DFT results

Q: What does LDA on r2SCAN+rVV10 geometries give for a free-standing (100) film of 6 cation layers cut from cubic (fluorite, Fm-3m) CeO2 (with 1 × (O replaced by 2 F) on each face per 29 Å² cell) (remark: not checked against measurements)?
A: The E_surf (mean of both faces, relative to the crystal and free HF and H2O at 0 K) is 0.4 J m-2, the energy relative to the bulk cubic (fluorite, Fm-3m) phase and free HF and H2O at 0 K is 107.6 meV per cation, the substitution energy per O replaced with 2 F, relative to the clean slab, with HF as reactant and H2O as by-product (negative if exothermic) is -2.871 eV and the abs. face-to-face vacuum-level offset is 0.01 eV.

Q: What does HSE06 on r2SCAN geometries give for an O atom (bonded to 1 In and 2 Ga; 2.86 Å from the defect) at an O vacancy with one H 2.5 Å away (charge -1; as H on metal; the missing O was bonded to 2 In, 1 Ga and 1 Zn; the metals nearest to the vacant site are In at 1.6 Å, Ga at 1.7 Å, Zn at 2.3 Å, In at 2.6 Å and In at 3.5 Å) in In-Ga-Zn oxide (amorphous, 2:3:1 metal atomic ratio) (remark: such values missed their lab check; a learned potential made the glass; metals trap two of the electrons, and in HSE06 such forms are almost never as stable as charge +1)?
A: The ¹⁷O C_Q is 4.99 MHz.

Q: What does LDA on r2SCAN+rVV10 geometries give for a vacuum-separated ZrO2 (101) slab containing 6 cation planes and constructed from the tetragonal structure (space group P42/nmc) (indexed on a 3.6 × 3.6 × 5.2 Å cell, with 2 H2O taken up on each face, doped with 1 Al for Zr and 1 interstitial H per 45 Å² cell, dopants in the outermost cation layer) (remark: not checked against measurements; sensitive to the arrangement of H)?
A: The vacuum-level offset of the doped film minus that of the undoped film (dopant-side face relative to the opposite face) is 0.30 eV.

Q: What does DFT-r2SCAN give for an O atom (bonded to 3 Ga at 1.87 to 1.96 Å) in non-crystalline Ga2O3 (quenched structure 5, no defects) (remark: such values missed their lab check; a learned potential made the glass)?
A: The ¹⁷O C_Q is 5.21 MHz and the quadrupole asymmetry parameter η is 0.84.

Task: estimate the ωB97M-V/SMD//B3LYP-D4 result for acid hydrolysis of the Si-C bond of SiF3-CH2NH2 by H3O⁺ in water (cluster model of an as-deposited or plasma-treated low-k film) (3 extra explicit H2O, [etchant] = 1 M, associative pathway) (remark: this method missed its lab check).
Answer: in vacuo electronic energy contribution to the free energy of activation at 25 °C 123.9 kJ/mol, implicit solvation term in ΔG‡ (25 °C) 2.0 kJ/mol, ZPE correction to the activation free energy at 25 °C -6.3 kJ/mol, thermal enthalpy term in the activation free energy at 25 °C -3.4 kJ/mol and contribution of the entropy of activation to ΔG‡ at 25 °C (−TΔS‡) 8.3 kJ/mol

Task: estimate the r2SCAN+rVV10 on rescaled r2SCAN geometries result for interstitial S in tetragonal WSi2 (I4/mmm) (S absorbed from S2 gas into its preferred site, coordinated to 6 Si and 2 W) (remark: not checked against measurements).
Answer: heat of solution without zero-point correction 6.46 eV and solution energy E_sol with r²SCAN ZPE 6.52 eV

Task: estimate the transition-state theory on r2SCAN+rVV10 result for the reaction C-C + HBr → C-Br + H-C of one molecule with one C-C bond in a-C:H network whose H atomic fraction is 36% (represented by C96H54) (bond length 1.57 Å at one typical site, C under attack bonded to 1 H and 3 C, leaving C to 4 C, inclined 98°, 104° and 121° to the bond) (remark: not checked against measurements; the glass is a bond-switching model; may be several orders of magnitude too high; the highest of 2 saddles; rough, as the saddle's unstable mode wasn't resolved; the product is barely a minimum; no tunnelling or back reaction).
Answer: log10 rate coefficient (s⁻¹, molecule already at the bond, 25 °C) -35.7 and log10 of the reaction rate per bond in s⁻¹ at 25 °C, in equilibrium with the gas at 1 bar -67.8

Q: What does r2SCAN+rVV10 give for m-phase Hf0.5Zr0.5O2 (P21/c) containing gallium at 6.25% and phosphorus at 6.25% of all cations (0 GPa, Hf14Zr14Ga2P2O64 quasirandom supercell, single configuration)?
A: The density is 7.495 g/cm^3 and the ω_eff of the polar phonons is 323 cm-1.